We ran r2SCAN meta-GGA on Zr₄Rh₃Ir (I4/mmm, #139) (remark: metallic, and in good metals electrons carry most of the heat) and found that its bulk/shear modulus ratio is 5.93, its longitudinal speed of sound is 4.55 km s⁻¹, its transverse speed of sound is 1.69 km s⁻¹, its average sound velocity is 1.92 km s⁻¹, its θ_Debye is 219 K and its minimal lattice thermal conductivity (k_min) is 0.65 W m⁻¹ K⁻¹. When Cu4AgAl3 (Pmma) is calculated with r2SCAN meta-GGA (remark: metallic, and in good metals electrons carry most of the heat), the bulk/shear modulus ratio is 2.38, the longitudinal speed of sound is 5.52 km s⁻¹, the transverse speed of sound is 2.87 km s⁻¹, the average sound velocity is 3.21 km s⁻¹, the θ_Debye is 403 K and the minimal lattice thermal conductivity (k_min) is 1.1 W m⁻¹ K⁻¹. When La₃Au₇Ge₄ (C2/m, #12) is calculated with r2SCAN meta-GGA (remark: metallic, and in good metals electrons carry most of the heat), the bulk/shear modulus ratio is 3.50, the longitudinal speed of sound is 3.46 km s⁻¹, the transverse speed of sound is 1.58 km s⁻¹, the average sound velocity is 1.78 km s⁻¹, the θ_Debye is 192 K and the minimal lattice thermal conductivity (k_min) is 0.48 W m⁻¹ K⁻¹. We ran r2SCAN meta-GGA on Ti₂Se (Pnma, #62) (remark: metallic, and in good metals electrons carry most of the heat) and found that its bulk/shear modulus ratio is 1.81, its longitudinal speed of sound is 6.31 km s⁻¹, its transverse speed of sound is 3.56 km s⁻¹, its average sound velocity is 3.96 km s⁻¹, its θ_Debye is 465 K and its minimal lattice thermal conductivity (k_min) is 1.2 W m⁻¹ K⁻¹. We ran r2SCAN meta-GGA on La₂Ni₃AuGe₄ (P-4m2, #115) (remark: metallic, and in good metals electrons carry most of the heat) and found that its bulk/shear modulus ratio is 2.14, its longitudinal speed of sound is 4.69 km s⁻¹, its transverse speed of sound is 2.51 km s⁻¹, its average sound velocity is 2.81 km s⁻¹, its θ_Debye is 319 K and its minimal lattice thermal conductivity (k_min) is 0.79 W m⁻¹ K⁻¹. We ran r2SCAN meta-GGA on Sr2PdCu4Ge3 (P-4m2) (remark: metallic, and in good metals electrons carry most of the heat) and found that its bulk/shear modulus ratio is 2.49, its longitudinal speed of sound is 4.37 km s⁻¹, its transverse speed of sound is 2.23 km s⁻¹, its average sound velocity is 2.50 km s⁻¹, its θ_Debye is 283 K and its minimal lattice thermal conductivity (k_min) is 0.71 W m⁻¹ K⁻¹. We ran r2SCAN meta-GGA on Co₇Ge (Pmm2, #25) (remark: metallic, and in good metals electrons carry most of the heat) and found that its bulk/shear modulus ratio is 2.46, its longitudinal speed of sound is 5.89 km s⁻¹, its transverse speed of sound is 3.02 km s⁻¹, its average sound velocity is 3.39 km s⁻¹, its θ_Debye is 453 K and its minimal lattice thermal conductivity (k_min) is 1.3 W m⁻¹ K⁻¹. We ran r2SCAN meta-GGA on Y2Pd6Sn (P-3m1) (remark: metallic, and in good metals electrons carry most of the heat) and found that its bulk/shear modulus ratio is 6.10, its longitudinal speed of sound is 4.09 km s⁻¹, its transverse speed of sound is 1.50 km s⁻¹, its average sound velocity is 1.70 km s⁻¹, its θ_Debye is 191 K and its minimal lattice thermal conductivity (k_min) is 0.56 W m⁻¹ K⁻¹. When Ca₂In₃Ga₂ (C2/m, #12) is calculated with r2SCAN meta-GGA (remark: metallic, and in good metals electrons carry most of the heat), the bulk/shear modulus ratio is 1.92, the longitudinal speed of sound is 3.81 km s⁻¹, the transverse speed of sound is 2.11 km s⁻¹, the average sound velocity is 2.35 km s⁻¹, the θ_Debye is 241 K and the minimal lattice thermal conductivity (k_min) is 0.53 W m⁻¹ K⁻¹. When Pt2Zn (P2/m) is calculated with r2SCAN meta-GGA (remark: metallic, and in good metals electrons carry most of the heat), the bulk/shear modulus ratio is 3.17, the longitudinal speed of sound is 4.27 km s⁻¹, the transverse speed of sound is 2.01 km s⁻¹, the average sound velocity is 2.26 km s⁻¹, the θ_Debye is 276 K and the minimal lattice thermal conductivity (k_min) is 0.77 W m⁻¹ K⁻¹. When Cs₃GeTe₃ (C2/c, #15) is calculated with r2SCAN+rVV10, the bulk/shear modulus ratio is 1.56, the longitudinal speed of sound is 2.30 km s⁻¹, the transverse speed of sound is 1.35 km s⁻¹, the average sound velocity is 1.50 km s⁻¹, the θ_Debye is 127 K and the minimal lattice thermal conductivity (k_min) is 0.22 W m⁻¹ K⁻¹. When Ba₂NbO(PO₄)₂F (P2₁, #4) is calculated with r2SCAN meta-GGA, the bulk/shear modulus ratio is 1.70, the longitudinal speed of sound is 4.44 km s⁻¹, the transverse speed of sound is 2.55 km s⁻¹, the average sound velocity is 2.83 km s⁻¹, the θ_Debye is 339 K and the minimal lattice thermal conductivity (k_min) is 0.86 W m⁻¹ K⁻¹. We ran r2SCAN meta-GGA on Y4Ni10Ga21 (C2/m) (remark: metallic, and in good metals electrons carry most of the heat) and found that its bulk/shear modulus ratio is 1.80, its longitudinal speed of sound is 5.20 km s⁻¹, its transverse speed of sound is 2.94 km s⁻¹, its average sound velocity is 3.27 km s⁻¹, its θ_Debye is 394 K and its minimal lattice thermal conductivity (k_min) is 1.0 W m⁻¹ K⁻¹. When ThIrSb (F-43m, #216) is calculated with r2SCAN+rVV10, the bulk/shear modulus ratio is 2.98, the longitudinal speed of sound is 4.01 km s⁻¹, the transverse speed of sound is 1.93 km s⁻¹, the average sound velocity is 2.17 km s⁻¹, the θ_Debye is 220 K and the minimal lattice thermal conductivity (k_min) is 0.51 W m⁻¹ K⁻¹. When Y₆Co₂Zn (Immm, #71) is calculated with r2SCAN meta-GGA (remark: metallic, and in good metals electrons carry most of the heat), the bulk/shear modulus ratio is 1.91, the longitudinal speed of sound is 4.09 km s⁻¹, the transverse speed of sound is 2.27 km s⁻¹, the average sound velocity is 2.53 km s⁻¹, the θ_Debye is 258 K and the minimal lattice thermal conductivity (k_min) is 0.56 W m⁻¹ K⁻¹. We ran r2SCAN meta-GGA on ScWFe₄ (F-43m, #216) (remark: metallic, and in good metals electrons carry most of the heat) and found that its bulk/shear modulus ratio is 1.80, its longitudinal speed of sound is 5.54 km s⁻¹, its transverse speed of sound is 3.13 km s⁻¹, its average sound velocity is 3.48 km s⁻¹, its θ_Debye is 435 K and its minimal lattice thermal conductivity (k_min) is 1.2 W m⁻¹ K⁻¹. We ran r2SCAN meta-GGA on V₄GaC₂Sb (P-6m2, #187) (remark: metallic, and in good metals electrons carry most of the heat) and found that its bulk/shear modulus ratio is 2.16, its longitudinal speed of sound is 6.18 km s⁻¹, its transverse speed of sound is 3.31 km s⁻¹, its average sound velocity is 3.70 km s⁻¹, its θ_Debye is 471 K and its minimal lattice thermal conductivity (k_min) is 1.3 W m⁻¹ K⁻¹. When Zr₂SnP (R3m, #160) is calculated with r2SCAN meta-GGA (remark: metallic, and in good metals electrons carry most of the heat), the bulk/shear modulus ratio is 2.90, the longitudinal speed of sound is 5.00 km s⁻¹, the transverse speed of sound is 2.43 km s⁻¹, the average sound velocity is 2.73 km s⁻¹, the θ_Debye is 294 K and the minimal lattice thermal conductivity (k_min) is 0.72 W m⁻¹ K⁻¹. We ran r2SCAN meta-GGA on Sc₃Rh₂PdSn₃ (P-62m, #189) (remark: metallic, and in good metals electrons carry most of the heat) and found that its bulk/shear modulus ratio is 2.40, its longitudinal speed of sound is 4.93 km s⁻¹, its transverse speed of sound is 2.55 km s⁻¹, its average sound velocity is 2.85 km s⁻¹, its θ_Debye is 319 K and its minimal lattice thermal conductivity (k_min) is 0.79 W m⁻¹ K⁻¹. When Si2Te (Cmcm) is calculated with r2SCAN+rVV10, the bulk/shear modulus ratio is 1.76, the longitudinal speed of sound is 4.12 km s⁻¹, the transverse speed of sound is 2.34 km s⁻¹, the average sound velocity is 2.60 km s⁻¹, the θ_Debye is 262 K and the minimal lattice thermal conductivity (k_min) is 0.56 W m⁻¹ K⁻¹. When Y₃CoZn (P-1, #2) is calculated with r2SCAN meta-GGA (remark: metallic, and in good metals electrons carry most of the heat), the bulk/shear modulus ratio is 2.73, the longitudinal speed of sound is 3.76 km s⁻¹, the transverse speed of sound is 1.87 km s⁻¹, the average sound velocity is 2.09 km s⁻¹, the θ_Debye is 216 K and the minimal lattice thermal conductivity (k_min) is 0.50 W m⁻¹ K⁻¹. When Mg₃NiIn₃Ge₂ (P-62m, #189) is calculated with r2SCAN meta-GGA (remark: metallic, and in good metals electrons carry most of the heat), the bulk/shear modulus ratio is 2.28, the longitudinal speed of sound is 4.29 km s⁻¹, the transverse speed of sound is 2.25 km s⁻¹, the average sound velocity is 2.52 km s⁻¹, the θ_Debye is 278 K and the minimal lattice thermal conductivity (k_min) is 0.67 W m⁻¹ K⁻¹. When CaZnSn₂ (P4/mmm, #123) is calculated with r2SCAN meta-GGA (remark: metallic, and in good metals electrons carry most of the heat), the bulk/shear modulus ratio is 2.49, the longitudinal speed of sound is 3.57 km s⁻¹, the transverse speed of sound is 1.83 km s⁻¹, the average sound velocity is 2.05 km s⁻¹, the θ_Debye is 212 K and the minimal lattice thermal conductivity (k_min) is 0.49 W m⁻¹ K⁻¹. When Ag₆PdF₈ (P-31m, #162) is calculated with r2SCAN meta-GGA, the bulk/shear modulus ratio is 4.53, the longitudinal speed of sound is 3.35 km s⁻¹, the transverse speed of sound is 1.38 km s⁻¹, the average sound velocity is 1.56 km s⁻¹, the θ_Debye is 191 K and the minimal lattice thermal conductivity (k_min) is 0.57 W m⁻¹ K⁻¹. When BaIrO₅ (P-1, #2) is calculated with r2SCAN meta-GGA, the bulk/shear modulus ratio is 2.25, the longitudinal speed of sound is 3.79 km s⁻¹, the transverse speed of sound is 2.00 km s⁻¹, the average sound velocity is 2.24 km s⁻¹, the θ_Debye is 277 K and the minimal lattice thermal conductivity (k_min) is 0.75 W m⁻¹ K⁻¹. We ran r2SCAN meta-GGA on Cr₂CoP₃ (Pm, #6) (remark: metallic, and in good metals electrons carry most of the heat) and found that its bulk/shear modulus ratio is 1.12, its longitudinal speed of sound is 6.94 km s⁻¹, its transverse speed of sound is 4.43 km s⁻¹, its average sound velocity is 4.87 km s⁻¹, its θ_Debye is 627 K and its minimal lattice thermal conductivity (k_min) is 1.6 W m⁻¹ K⁻¹. We ran r2SCAN meta-GGA on NiInS₂ (Cc, #9) and found that its bulk/shear modulus ratio is 3.83, its longitudinal speed of sound is 4.45 km s⁻¹, its transverse speed of sound is 1.96 km s⁻¹, its average sound velocity is 2.21 km s⁻¹, its θ_Debye is 240 K and its minimal lattice thermal conductivity (k_min) is 0.62 W m⁻¹ K⁻¹. We ran r2SCAN meta-GGA on BaSn₂F₁₀ (C2/c, #15) and found that its bulk/shear modulus ratio is 2.29, its longitudinal speed of sound is 3.26 km s⁻¹, its transverse speed of sound is 1.71 km s⁻¹, its average sound velocity is 1.92 km s⁻¹, its θ_Debye is 235 K and its minimal lattice thermal conductivity (k_min) is 0.63 W m⁻¹ K⁻¹. We ran r2SCAN meta-GGA on PdGeTeO₆ (P-31c, #163) and found that its bulk/shear modulus ratio is 2.06, its longitudinal speed of sound is 6.20 km s⁻¹, its transverse speed of sound is 3.36 km s⁻¹, its average sound velocity is 3.75 km s⁻¹, its θ_Debye is 496 K and its minimal lattice thermal conductivity (k_min) is 1.4 W m⁻¹ K⁻¹. We ran r2SCAN meta-GGA on CaBi2TiO6 (R3) and found that its bulk/shear modulus ratio is 3.27, its longitudinal speed of sound is 4.05 km s⁻¹, its transverse speed of sound is 1.89 km s⁻¹, its average sound velocity is 2.13 km s⁻¹, its θ_Debye is 262 K and its minimal lattice thermal conductivity (k_min) is 0.75 W m⁻¹ K⁻¹. When W₄FeIr₅ (P4/mmm, #123) is calculated with r2SCAN meta-GGA (remark: metallic, and in good metals electrons carry most of the heat), the bulk/shear modulus ratio is 1.77, the longitudinal speed of sound is 5.43 km s⁻¹, the transverse speed of sound is 3.08 km s⁻¹, the average sound velocity is 3.42 km s⁻¹, the θ_Debye is 417 K and the minimal lattice thermal conductivity (k_min) is 1.1 W m⁻¹ K⁻¹. We ran r2SCAN+rVV10 on KSnAsS₅ (Pbam, #55) and found that its bulk/shear modulus ratio is 2.45, its longitudinal speed of sound is 3.23 km s⁻¹, its transverse speed of sound is 1.66 km s⁻¹, its average sound velocity is 1.86 km s⁻¹, its θ_Debye is 187 K and its minimal lattice thermal conductivity (k_min) is 0.42 W m⁻¹ K⁻¹.